Calculated properties

Compound  Symmetry  Method  Result  experiment
mercuric bromide  Cmc2₁  rev-vdW-DF2  density 6.18 g/cm³; energy above competing phases -103 meV/atom  density = 6.03 g/cm³
BP₃N₆  P2₁  HSE06  computed band gap 4.42 eV  -